Calculated properties

formula & space group & system & method & remark & result \\
\hline
gaseous Se(SiMe3)2 & - & name: bis(trimethylsilyl)selenium & ωB97X-D3(BJ) & - & distance from central Se to ligand Si 2.275 Å; angle subtended at Se by two Si atoms 103 ° \\
hydrogen at the coincidence-lattice interface between Rh(111) and the N-terminated (000$\bar{1}$) face of wurtzite-structure AlN & - & one solute atom per 0.75 nm², with AlN strained -0.1% and -0.1% to fit a 4:3 surface-cell match at 30° rotation & RPBE & the same calculation in r2SCAN missed its lab check; an idealized interface, with no sites tried inside the AlN & ΔW$_{sep}$ per solute atom (Rice-Wang), solute on the Rh fracture surface, negative for embrittlement -0.62 eV \\
interstitial Sr in a-SiN:H with 20 at.% H & - & net charge 0, mean of the cells & r2SCAN & the glass is a bond-switching model & Bader charge of Sr at the transition state of migration 1.60 e; total magnetic moment at the transition state of migration 0 Bohr magnetons; d$_{min}$(Sr–X), X = any atom, migration saddle point 2.23 Å; strain energy of the amorphous host at the migration saddle point 6.88 eV \\
theta-Al$_2$O$_3$ (100) slab model (space group C2/m, 6 cation layers, no substrate) & - & orientation referred to a 11.8 Å × 2.9 Å × 5.6 Å cell, 2×1 periodic cell, after adsorption of 1 NH$_3$ per 33 Å² on each face & r²SCAN on r²SCAN+rVV10 geometries & not checked against measurements; sensitive to the arrangement of H & absolute difference in E$_{vac}$ between the top and bottom surfaces 0.00 eV \\
gas-phase reaction Sb(NEtMe)3 + H2O → Sb(NEtMe)2(OH) + HNEtMe & - & - & ωB97M(2)//PBE0-D3(BJ) & not checked against measurements & ΔH$_{rxn}$ at 298 K -27.2 kJ/mol \\
methylated amorphous SiO2 (a model of SiOCH), with 2.8 Si-CH3 and 1.4 OH per nm² & - & reaction O-H* + IMe → O* and (IMe·H)* (IMe = 1,3-dimethylimidazol-2-ylidene), 1.45 nm² cell, gas at 10 Pa & transition-state theory on ωB97M-V//r²SCAN+rVV10 & r2SCAN+rVV10 missed its lab check on sticking probabilities; one patch of a glass that a learned potential made; the slab may have a lower form & lg(k$_{rev}$/s⁻¹), T = 250 °C 12.5; log10 of the site-normalized forward reaction rate in s⁻¹ at 250 °C, treating the reaction as irreversible 4.4 \\
(100) facet of HfF$_4$ & - & reaction Hf* + F* + Si(CH3)3(OCH3)(g) → Hf(OCH3)* + SiF(CH3)3(g) at a top Hf atom (originally bonded to 6 F), in-plane supercell area: 1.52 nm2 & RPBE//r²SCAN+rVV10 & not checked against measurements & ΔE$_{rxn}$ for the ligand-uptake step -0.47 eV \\
amorphous HfO2 with 6.7 OH per nm² & - & reaction HfCl4 → HfCl3* + Cl* at a full inhibitor layer of (dimethylamino)trimethylsilane (bound by SiMe3(NMe2) + H* → SiC3H9* + C2H7N; 2.5 per nm²), 1.19 nm² cell & rev-vdW-DF2//r²SCAN+rVV10 & not checked against measurements; a higher saddle may lie on the way; from a constrained structure, not a true saddle; one patch of a glass that a learned potential made & TS energy relative to separated reactants -0.52 eV; activation barrier from the adsorbed state 0.27 eV; inhibitor-induced shift in transition-state energy (inhibited minus uninhibited surface, each at its best site) 1.24 eV \\
Sr$_5$Ti$_4$O$_{13}$ in the Ruddlesden-Popper structure & - & (001) film at +3% biaxial strain, space group Cmc21, the ideal Ruddlesden-Popper cell's axes a ≤ b & PBEsol & not checked against measurements & cell parameter a 4.002 Å; lattice constant b 4.002 Å; c-axis length 35.018 Å; V/f.u. 280.47 Å^3; mean angle subtended at a shared anion by adjacent octahedral cations 168.9 ° \\
cubic Li-Rh-Ga compound Li$_2$RhGa & F$\bar{4}$3m, No. 216 & - & r2SCAN & not checked against measurements & total Fermi surface area, summed over both spins 32.0 Å⁻²; average carrier speed at the Fermi level 8.72 ×10⁵ m/s; electronic density of states at the Fermi energy, N(E$_F$) 0.306 states/(eV atom) \\
nitrided SiO2 on Si0.75Ge0.25(110) strained to Si & - & O atom (bonded to 2 Si at 1.64 to 1.65 Å with an angle of 127°; 6.1 Å into the amorphous SiO2 from the interface) in a stack & HSE06 ΔSCF & atoms' shifts narrowly missed their lab check; one small model of the interface & O 1s BE shift (reference: mean peak position inside the amorphous SiO$_2$ film) 0.05 eV \\
Sr$_5$Ti$_4$O$_{13}$ in the Ruddlesden-Popper structure & - & (001) film clamped to the lattice of SrVO3, space group Ccce & DD-PBE0 on r²SCAN+rVV10 geometries & not checked against measurements & calculated E$_g$ 3.57 eV \\
gas-phase dissociative ionization e⁻ + InMe2(SH) → InMe(SH) + CH3⁺ + 2 e⁻ & - & - & CCSD(T)//ωB97X-D3(BJ) & not checked against measurements & thermodynamic energy threshold E$_{thr}$ at 0 K 12.49 eV \\
Bi at the Σ9 (221)[1-10] symmetric tilt grain boundary in fcc Al & - & one solute atom per 0.96 nm² & PBEsol & only its sign in r2SCAN was checked against measurements & Δ(2γ_int) per solute atom in the Rice-Wang model, solute at its most stable site on either fracture surface (negative = embrittling) -1.40 eV \\
amorphous Si$_3$N$_4$ with 4.3×10¹⁴ cm⁻² NH$_2$ and 4.3×10¹⁴ cm⁻² NH & - & reaction N-[C3H7Cl2Si]* + MoO2Cl2 → N-MoOCl2(O[C3H7Cl2Si])* at a full inhibitor layer of trichloro(propyl)silane (bound by Si(nPr)Cl3 + H* → SiC3H7Cl2* + HCl; 2.6 per nm²), 1.16 nm² supercell, gas pressure 10 Pa & transition-state theory on optB88-vdW//r²SCAN+rVV10 & not checked against measurements; its edge-sharing tetrahedra may be unusually reactive; one patch of a glass that a learned potential made; the product can fall back, so it assumes a further step that takes 1 s; the slab has a lower form; the top may be a constrained point on the way into the layer; with estimated vibrations & lg(r$_{net}$ / s⁻¹) per site, competing pathways excluded, T = 250 °C -18.0; lg(r$_{net}$ / s⁻¹) per site, competing pathways excluded, T = 400 °C -14.1; lg(r$_{net}$ / s⁻¹) per site, competing pathways excluded, T = 550 °C -12.3 \\
oxidation of the Ge-H bond in the SiGe cluster model GeH$_2$(SiH$_3$)-H by aqueous peracetic acid & - & single-step oxidation in 1 M etchant, 3 extra water molecules treated explicitly & ωB97M-V/SMD//B3LYP-D4 & this method missed its lab check; B3LYP-D4 and ωB97M-V disagree, so the saddle may be misplaced; probably too high, as this functional overestimates saddles with a long O-O bond; ωB97M-V's barriers for Ge and SiGe are far above those from measured etch rates & gas-phase electronic energy term in the Gibbs free energy barrier ΔG‡ at 25 °C 94.6 kJ/mol; continuum solvation term of the activation Gibbs energy ΔG‡ at 25 °C -1.4 kJ/mol; zero-point energy contribution to the Gibbs free energy of activation at 25 °C -4.7 kJ/mol; thermal enthalpy contribution to the Gibbs free energy of activation at 25 °C 2.8 kJ/mol; entropic contribution (−TΔS‡) to the Gibbs free energy of activation at 25 °C 42.6 kJ/mol \\
gas-phase dissociative electron attachment e⁻ + GeMeI2 → GeMeI⁻ + I & - & - & B2GP-PLYP-D3(BJ)//ωB97X-D3(BJ) & not checked against measurements & thermodynamic energy threshold E$_{thr}$ at 0 K 0.29 eV \\
the reaction 1/2 [CoCl2]2(g) + 5/3 SiH3CH3(g) → CoSi(s) + 2/3 SiCl3CH3(g) + 5/2 H2(g) + CH3(g) & - & - & RPBE//rev-vdW-DF2 & this method missed its lab check, putting depositions too far uphill & ZPE-uncorrected reaction energy (electronic energies only) -0.98 eV; thermodynamic driving force as ΔG of reaction at 200 °C, each gas at 1 bar -2.00 eV; thermodynamic driving force as ΔG of reaction at 300 °C, each gas at 1 bar -2.18 eV; thermodynamic driving force as ΔG of reaction at 400 °C, each gas at 1 bar -2.36 eV \\
pristine Cu$_2$O(111) & - & ordered monolayer of the sulfonic acid C10H5F17O3S (R-SO3H → RSO3* + H*, R = 1H,1H,2H,2H-perfluorodecyl, H* on a surface anion), 3.23 × 10¹⁴ molecules/cm², 1 per cell & rev-vdW-DF2 & a non-stoichiometric surface may be more stable; includes a rearrangement of the surface & N$_{gauche}$ in the tails 0 per cell; number of adsorbate–surface bonds averaged over the molecules 1 per molecule; adsorbate–surface O–Cu bond length 1.87 Å \\
clean NiAl(110) surface & - & surface Al atom (bonded to 6 Ni and 2 Al, and to F of the adsorbate; 0.3 Å above the adsorbate-free surface's top heavy atom) beside adsorbed atomic F, coverage 1.08 × 10¹⁴ cm⁻² & RPBE ΔSCF on r²SCAN+rVV10 geometries & its lab check passed, but had no case like this & XPS chemical shift of Al 2p3/2 from the substrate component 0.17 eV \\
gaseous SiH4 & - & name: silane & PBE0-D3(BJ)//ωB97X-D3(BJ) & not checked against measurements & adiabatic ionisation potential (AIP) for forming the rearranged cation 10.78 eV \\
bare Ru(0001) & - & C atom (bonded to O and 2 C, and to Ru of the surface; C-O 1.42 Å, C-C 1.44 to 1.50 Å, C-surface Ru 2.11 Å) of intact adsorbed hexafluoroacetylacetone (enol), coverage 0.99 per nm² & PBEsol ΔSCF on r²SCAN+rVV10 geometries & not checked against measurements & core-level C 1s binding-energy shift (relative to C bonded to O and 2 C in gaseous Hhfac, 1.31, 1.36 and 1.52 Å from its heavy neighbours, after adding the adsorbate-free surface's work function) -3.13 eV \\
second transition state for Si–O bond cleavage in the SiO$_2$ cluster model Si(OH)$_3$-OSiH$_3$ by HF and H$_3$O⁺ in aqueous solution & - & 3 further explicit waters, etchant at 1 mol/L, its parts already together, associative path; at this point: H transfer & B3LYP-D4/C-PCM & - & Si–O distance to the leaving group 1.827 Å; magnitude of the imaginary wavenumber 512 1/cm \\
Ag & Fm-3m & Nb on Ag's site & PBEsol & this method missed its lab check & principal value of the isotropic elastic dipole tensor, P (positive = expansive) 1.1 eV \\
aqueous conversion of [Sn(C2O4)(H2O)2] (distorted seesaw, singlet, ligand bound by 2 carboxyl O) to [Sn(C2O4)(H2O)] (trigonal pyramidal, singlet, ligand bound by 2 carboxyl O) & - & balanced by liquid water; ligand, in any protonation state: oxalate & ωB97M-V/SMD//B3LYP-D4 with no outer waters & not checked against measurements & standard free energy change ΔG° at 25 °C 4.3 kJ/mol \\
the reaction Si2H6* → 2 SiH3* on Ru/Si-terminated CsCl-type RuSi(110) & - & - & RPBE//rev-vdW-DF2 & not checked against measurements; an adsorbate has partly split & surface reaction energy ΔE, each adsorbate in its own cell 0.01 eV \\
amorphous In-Ga-Zn oxide (In:Ga:Zn = 1:2:1) & - & O atom (bonded to 2 Ga and 1 Zn; 2.73 Å from the defect) at an O vacancy holding two H (charge 0; as two H on metals; the missing O was bonded to 1 In, 2 Ga and 1 Zn; nearest metals Zn at 1.9 Å, Ga at 2.0 Å, In at 2.2 Å, Ga at 3.0 Å and Ga at 3.2 Å) & r2SCAN & not checked against measurements; a learned potential made the glass; includes a lasting rearrangement of the glass; with the core hole its sign may differ & initial-state O 1s binding energy relative to the average for oxygen in the defect-free film 0.07 eV; initial-state O 1s core-level shift (CLS) from the same atom's binding energy in the pristine structure -0.02 eV \\
C2H4 adsorbed on Si-terminated TaSi2(10-12) & - & - & r²SCAN+rVV10//rev-vdW-DF2 & the same calculation in rev-vdW-DF2 missed its lab check on binding energies & adsorption free energy in the harmonic approximation at 200 °C and 10 Pa -0.02 eV; adsorption free energy in the harmonic approximation at 300 °C and 10 Pa 0.25 eV; adsorption free energy in the harmonic approximation at 400 °C and 10 Pa 0.51 eV \\
Zn$_2$SiO$_4$ in non-crystalline form & - & reaction Si-O + HF → Si-F + H-O of one molecule with one Si-O bond, for cleavage of one 1.65 Å bond chosen for its low final-state energy, with attack on Si bound to 4 O and the leaving O bridging 1 Si and 2 Zn at 119° and 123° to the cleaved bond & rev-vdW-DF2 on r²SCAN+rVV10 geometries & the same calculation in r2SCAN+rVV10 missed its lab check on reaction energies; a learned potential made the glass; other bonds change too; the search is unsure in glasses with a metal; the molecule splits at another bond first & product-state energy with the free molecule plus empty glass as the zero of energy (negative = more stable) -0.88 eV \\
Mo (110), bare & - & bis(cyclopentadienyl)dihydridomolybdenum adsorbed, 1.12 nm² periodic slab model & RPBE//r²SCAN+rVV10 & not checked against measurements; the adsorbed molecule has a nearly broken bond & molecular adsorption energy (negative if bound) -1.08 eV \\
cubic iridium & Fm$\bar{3}$m, No. 225 & In on Ir's site at the 1/2⟨110⟩ 60° dislocation, Burgers vector b = 1/2⟨110⟩, ξ = ⟨110⟩, glide on (111), linear defect density of 1 per 8.1 Å & PBEsol & the same calculation in r2SCAN missed its lab check in other metals & segregation energy to the dislocation, sign chosen so that positive means attraction 1.11 eV \\
gas-phase dissociative electron attachment e⁻ + SrMe2 → SrMe⁻ + CH3 & - & - & PBE0-D3(BJ)//ωB97X-D3(BJ) & not checked against measurements & thermodynamic energy threshold E$_{thr}$ at 0 K 1.05 eV \\